Within optB88-vdW//rev-vdW-DF2, the reaction N2O* → NO* + N* on Rh(111) precovered with 1.9 acac per nm² (1.57 nm² cell, acac: acetylacetonate) (remark: the same calculation in rev-vdW-DF2 missed its lab check on clean surfaces' barriers) is found to have an activation barrier from the adsorbed reactant of 0.34 eV, a reverse activation barrier from the separately adsorbed products of 2.17 eV and an energy of the transition state relative to the gas-phase reactant of -0.39 eV. CH3OH* → CH2OH* + H* on Ir(111) already carrying 7.8 × 10¹⁴ CO/cm² (periodic surface cell of 1.03 square nanometres) was studied in r2SCAN+rVV10//rev-vdW-DF2 (remark: the same calculation in rev-vdW-DF2 missed its lab check on clean surfaces' barriers; the layer rearranges into a higher form than its reference, and a lower one may exist), where its activation barrier from the adsorbed reactant equals 0.99 eV, its reverse activation barrier from the separately adsorbed products equals 1.08 eV, its energy of the transition state relative to the gas-phase reactant equals 0.34 eV and its energy of the transition state less that on the clean surface, both relative to the gas equals 0.49 eV. Within r2SCAN+rVV10//rev-vdW-DF2, *CH3OH → *CH2OH + *H on Ru(10-15) predosed with oxygen to 8.9 atoms nm⁻² (periodic surface cell of 1.35 square nanometres) (remark: the same calculation in rev-vdW-DF2 missed its lab check on clean surfaces' barriers; the layer rearranges into a higher form than its reference, and a lower one may exist; the search may have missed a lower arrangement of the layer) is found to have an activation barrier from the adsorbed reactant of 1.21 eV, a reverse activation barrier from the separately adsorbed products of 0.70 eV and an energy of the transition state less that on the clean surface, both relative to the gas of 0.71 eV. the loss of one H atom from adsorbed Mo(CH2CHCHCH2)3 to the Mo(110) surface, leaving Mo(CH2CHCHCH2)2(CH2CHCHCH)* and H*, at a hydrogen precoverage of 11.4 atoms per nm² (periodic surface cell of 1.75 square nanometres) was studied in RPBE//rev-vdW-DF2 (remark: the barrier may be far too high, as the path may not begin at the reactant's lowest pose; the reactant is unbound in this method, so this means little), where its activation barrier from the adsorbed reactant equals 1.15 eV. Within rev-vdW-DF2, the reaction Si2H6* → SiH3SiH2* + H* on Si-terminated CoSi2(111) precovered with 4.0 (Cp) per nm² (1.49 nm² cell) (remark: this method missed its lab check on clean surfaces' barriers; the layer has a lower arrangement that the search missed) is found to have an activation barrier from the adsorbed reactant of 1.07 eV and an energy of the transition state relative to the gas-phase reactant of 0.66 eV. the reaction Si2Cl6* → 2 SiCl3* on Si-terminated tetragonal MoSi2(112) precovered with 3.2 PF3 per nm² (periodic surface cell of 1.24 square nanometres) was studied in RPBE//rev-vdW-DF2 (remark: an adsorbed state may be short-lived; a lower path may have been missed; only an estimate, as no saddle converged; the reactant is unbound in this method, so this means little), where its activation barrier from the adsorbed reactant equals 1.41 eV. Within rev-vdW-DF2, the reaction ZrCp2Cl2* → ZrCp2Cl* + Cl* on Al-terminated D023-ZrAl3(110) (remark: this method missed its lab check; the barrier may be too low, as DFT didn't follow the whole path) is found to have an activation barrier from the adsorbed reactant of 0.39 eV and an energy of the transition state relative to the gas-phase reactant of -0.59 eV. Within r2SCAN+rVV10//rev-vdW-DF2, the reaction SiH2I2* → SiHI2* + H* on Si-terminated C54-TiSi2(111) precovered with 8.8 Si per nm² (1.36 nm² cell) (remark: the same calculation in rev-vdW-DF2 missed its lab check on clean surfaces' barriers) is found to have an activation barrier from the adsorbed reactant of 0.89 eV, a reverse activation barrier from the separately adsorbed products of 1.68 eV and an energy of the transition state relative to the gas-phase reactant of 0.35 eV. the reaction Hf(CH3)(Cp)* → Hf(Cp)* + CH3* on Hf/N-terminated HfN(100) was studied in rev-vdW-DF2 (remark: this method missed its lab check), where its activation barrier from the adsorbed reactant equals 1.29 eV. Within RPBE//rev-vdW-DF2, the reaction iPr-amd* → CH3CH(CH3)NC(CH3)N* + CH3CHCH3* on Al/Cu-terminated θ-CuAl2(101) (iPr-amd: N,N'-diisopropylacetamidinate) is found to have an activation barrier from the adsorbed reactant of 1.50 eV. Within r2SCAN+rVV10//rev-vdW-DF2, the reaction Me-amd* → CH3CNCH3* + CH3N* on Al-terminated NiAl(100) (Me-amd: N,N'-dimethylacetamidinate) (remark: the same calculation in rev-vdW-DF2 missed its lab check) is found to have an activation barrier from the adsorbed reactant of 0.25 eV.